PBEsol gives the (110) facet of tetrataenite (FeNi) (14.0 Å film) a magnetic moment of 1.6 μB per atom.